InSb3Se4Te2 [R3m, No. 160], on the lattice of BiSb3Se4Te2 by r2SCAN+rVV10 → computed minimum direct energy gap 0.746 eV
ScPt5Si [P4/mmm, No. 123] by MACE-MPA-0 (machine-learned potential) → lowest ω_opt(Γ) (< 0 if imaginary) 74.86 cm-1
Hg3ZnSe3Te [R3m, No. 160] by HSE06 → V/N 29.1 Å³ per atom
TaP [I41md, No. 109], -0.8% uniaxial strain along [110] by r2SCAN → E(ε) − E(0) 1.341 meV per atom, uniaxial stress (tension positive) -3.323 GPa
ZrAu5P [P4/mmm, No. 123] by HSE06 → density of electronic states g(E) within roughly 0.2 eV on either side of the Fermi level 0.446 states/eV per atom
BeHgS2 [P-4m2], -1.5% uniaxial strain along [001] by vdW-DF3-opt2 → computed minimum direct energy gap 1.055 eV
Na2PbGeSe4 [Cm, No. 8], +0.75% biaxial strain in the (010) plane by HSE06 → unit-cell edge length a 7.661 angstrom, lattice constant b 10.26 angstrom, c 6.311 angstrom, density 5.169 g/cc, average nearest-neighbor distance 2.587 angstrom, distance from germanium to the closest atom in its first coordination shell 2.354 angstrom
Ca4Au2AsP [P2/m, No. 10] by HSE06 → density 4.929 g/cc, average nearest-neighbor distance 2.947 angstrom, unit-cell edge length a 7.259 angstrom, lattice constant b 4.341 angstrom, c 7.521 angstrom, cell angle beta (conventional cell) 110.2 deg
CdSc4C2S [P-6m2, No. 187] by PET-OMat-S (machine-learned potential) → C44 25.42 GPa, Poisson's ratio ν_H in the Hill approximation 0.260, longitudinal sound speed in the polycrystalline material 5.714 km/s, transverse acoustic velocity v_T in polycrystalline form 3.253 km/s, Debye temperature from elastic constants 417.3 K
Mg3Zn2Se5 [I-4m2], +2% uniaxial strain along [110] by TM (remark: doubtful: the cell may not be fully relaxed) → computed minimum direct energy gap 2.184 eV
Ta2WRu [F-43m, No. 216] by TM → density of electronic states g(E) within roughly 0.2 eV on either side of the Fermi level 0.647 states/eV per atom, ⟨v_F⟩ 3.240 10⁵ m/s
Ag4Al3 [Immm] by MGGAC → density of electronic states g(E) within roughly 0.4 eV on either side of the Fermi level 0.240 states/eV per atom
Li2GeSSe2 [Imm2, No. 44] by r2SCAN → directional harmonic mean hole mass ⟨1/m_h*⟩⁻¹ 0.804 m_0
K3RbAg2Sb2 [Pm, No. 6] by PBEsol → ΔE_f -0.37 eV/atom
ZrNbMoRu [F-43m, No. 216] by MACE-MPA-0 (machine-learned potential) → longitudinal sound speed in the polycrystalline material 6.088 km/s, transverse acoustic velocity v_T in polycrystalline form 3.113 km/s, Debye temperature from elastic constants 402.6 K
Al3N2P [Imm2], -1.6% biaxial strain in the (001) plane by PET-OMat-S (machine-learned potential) → V/N 13.2 Å³ per atom
NiRu3Cu8 [P-3m1, No. 164], on the lattice of Co3NiCu8 by r2SCAN → density of electronic states g(E) within roughly 0.4 eV on either side of the Fermi level 0.628 states/eV per atom
LuIrSi3 [I4mm, No. 107] by PBEsol+U → V/N 16.5 Å³ per atom
Ca2RuIrGaSi [Pmm2, No. 25] by rev-vdW-DF2 → V/N 20.6 Å³ per atom
MoAs2 [C2/m, No. 12], at 5 GPa by PBEsol → B_0 180 GPa
ScInN2 [I41/amd], +1.5% biaxial strain in the (001) plane, other dimensions held by MN15 → computed band-gap energy 3.87 eV
Na2RhO2F [P-3m1, No. 164] by SOGGA11 → V/N 12.1 Å³ per atom
wurtzite MgSe [P63mc], -3% biaxial strain in the (10-10) plane by HSE06 → computed minimum direct energy gap 3.601 eV, E(ε) − E(0) 10.31 meV per atom, ⟨σ_∥⟩ (tension positive) -2.070 GPa; vs expt.: unstrained MgSe (zincblende, F-43m): band gap = 4.0 eV
InScO3 [R3c, No. 161] by r2SCAN → ΔE_f -2.84 eV/atom
Sr2Rh3Zn [R-3m, No. 166] by r2SCAN → V/N 19.1 Å³ per atom
RbTlCuAuI4 [C2, No. 5], -0.5% uniaxial strain along [100] by HSE06 (remark: doubtful: the k-points may have missed a band edge, or a crossing of bands) → computed band-gap energy 3.78 eV
SrHfAu2 [P4/mmm, No. 123], on the lattice of SrHfPd2 by PBEsol (remark: without LO-TO splitting) → highest phonon wavenumber at q = 0 (without LO–TO splitting) 155 cm-1
SrBi2O4 [C2/m, No. 12], +1% uniaxial strain along [001] by PET-MAD-S 1.6+D3(BJ) (machine-learned potential) → lowest ω_opt(Γ) (< 0 if imaginary) 35.68 cm-1
Sc2Sn2O7 [C2/m, No. 12] by PBEsol → ε_∞ (isotropic average) 4.027, directionally averaged long-wavelength refractive index 2.007
PtMn [P4/mmm] by optB88-vdW → density of electronic states g(E) within roughly 0.4 eV on either side of the Fermi level 0.585 states/eV per atom, largest on-site spin moment 3.542 μB; vs expt.: ordered moment = 4.3 μB (for Mn, neutron diffraction)
Au [Fm-3m, No. 225], +1.5% uniaxial strain along [001] by PET-MAD-S 1.6 (machine-learned potential) → E(ε) − E(0) 0.716 meV per atom, uniaxial stress (tension positive) 0.851 GPa
MnRh [Pm-3m], +2.4% biaxial strain in the (110) plane by HSEsol → computed band-gap energy 0.00 eV